Calculated properties

AlHS in P3m1 by HSE06+D3 → V/N 18.0 Å³ per atom